compound  space group  experiment  functional  result
hexagonal NiTiAs  P6̄2m, No. 189  -  DFT (r2SCAN)  magnetic moment per atom 0.0 Bohr magnetons per atom
trigonal Al₄Ga₂O₉  P3̄c1, No. 165  -  DFT (r2SCAN)  volume 9 Å3/atom
trigonal BaK₂Po₂  P3̄m1, No. 164  -  the RPA on the volume (on PBEsol's orbitals)  RPA equilibrium volume 45.37 Å3/atom
rhombohedral CuLu₂TlS₄  R3m, No. 160  -  r2SCAN+rVV10  B0 66 GPa
tetragonal VNaRb₂O₄  I4̄, No. 82  -  hybrid DFT (HSE06)  calculated minimum direct band gap 5.63 eV
Ta5ReSe3  Pmmn  -  r2SCAN+rVV10  density 13.15 g/cc; energy above the lowest-energy combination of other phases 116 meV/atom; E_coh 6.94 eV per atom; Fermi-level density of states 0.43 per eV per atom
tetragonal V₂CrO₃  P4/mmm, No. 123  -  DFT (PBE)  G 148 GPa; Young's modulus (Y) 369 GPa
corundum-type gallium sesquioxide  -  smallest direct gap 5.3 eV (α (corundum))  hybrid DFT (HSE06)  calculated minimum direct band gap 4.95 eV
trigonal BeSO₄ (anhydrous beryllium sulfate)  P3₁21, No. 152  BeSO4 (tetragonal, I-4): density 2.443 g/cm³ (298 K)  DFT (r2SCAN)  density 2.75 g/cc; energy above the lowest-energy combination of other phases 11 meV/atom; E_coh 4.99 eV per atom
TaReSi  Ima2  -  DFT (r2SCAN)  G 124 GPa; Young's modulus (Y) 322 GPa
RbKCoO3  P21/m  -  r2SCAN+U  density 3.40 g/cc; energy above the lowest-energy combination of other phases 28 meV/atom
tetragonal CsSrBr₃ (cesium strontium bromide)  P4/mbm, No. 127  -  r2SCAN+rVV10  density 3.83 g/cc; energy above the lowest-energy combination of other phases 23 meV/atom; E_coh 3.71 eV per atom
orthorhombic Zr₃As₂  Pnma, No. 62  -  DFT (r2SCAN)  magnetic moment per atom 0.0 Bohr magnetons per atom
tetragonal AlInBeTe₄  I4̄, No. 82  -  HSEsol  calculated VBM–CBM gap 1.7 eV
tetragonal ZnMnBaAs₂  P4/nmm, No. 129  -  hybrid DFT (HSE06)  calculated VBM–CBM gap 0.7 eV
HfOSe  P4/nmm  -  DD-r2SCANH with spin-orbit coupling  minimum direct energy gap less the fundamental gap with the dielectric-dependent hybrid DD-r²SCANH 0.00 eV
LiMn5Sn2  P4/mmm  -  DFT (r2SCAN)  heat of formation -0.1 eV per atom
tetragonal AuCaN  P4₂/mmc, No. 131  -  DFT (r2SCAN)  volume 18 Å3/atom
tetragonal Ni₃MnGe  P4/nmm, No. 129  -  DFT (PBE)  maximum on-site magnetic moment 3.06 μ_B; magnetization 0.00 T; absolute spin polarisation at the Fermi level 0.0 %; E(lowest non-FM order) − E(FM) -322 meV per magnetic atom
tetragonal InSrLiP₂  I4̄m2, No. 119  -  hybrid DFT (HSE06)  heat of formation -0.8 eV per atom
monoclinic Co₂Cs₅F₁₂  P2/m, No. 10  -  r2SCAN+U  maximum on-site magnetic moment 3.12 μ_B; magnetization 0.15 T
monoclinic NbPN₃  C2/c, No. 15  -  DFT (r2SCAN)  volume 10 Å3/atom
trigonal Pb₂BO₃Br  P321, No. 150  -  r2SCAN+rVV10  density 6.46 g/cc; energy above the lowest-energy combination of other phases -4 meV/atom; E_coh 5.01 eV per atom
rhombohedral Sb₂SeBr  R3̄m, No. 166  -  hybrid DFT (HSE06)  calculated minimum direct band gap 0.21 eV
Na4HgPdF8  Cmmm  -  DFT (r2SCAN)  volume 14 Å3/atom
Cs2YGaBr6  R-3  -  r2SCAN+rVV10  density 4.04 g/cc; E_coh 3.60 eV per atom
orthorhombic Ni₇Mg₄Gd₈  Amm2, No. 38  -  DFT (r2SCAN)  magnetic moment per atom 0.0 Bohr magnetons per atom
monoclinic VFe₃S₄  Cc, No. 9  -  r2SCAN+rVV10  maximum on-site magnetic moment 3.24 μ_B; magnetization 0.00 T
triclinic ordered Se₄I₀.₅Br₀.₅  P1, No. 1  -  rev-vdW-DF2  volume 30 Å3/atom
cubic AlOs₃  Fm3̄m, No. 225  -  DFT (r2SCAN)  density 17.52 g/cc; energy above the lowest-energy combination of other phases 430 meV/atom; E_coh 6.80 eV per atom; Fermi-level density of states 0.52 per eV per atom
tetragonal CrAlLi₃N₄  P4̄2m, No. 111  -  DFT (r2SCAN)  magnetic moment per atom 0.0 Bohr magnetons per atom
rhombohedral Fe₂LiKO₄  R3, No. 146  -  DFT (r2SCAN)  maximum on-site magnetic moment 3.51 μ_B; magnetization 0.00 T; E(lowest non-FM order) − E(FM) -446 meV per magnetic atom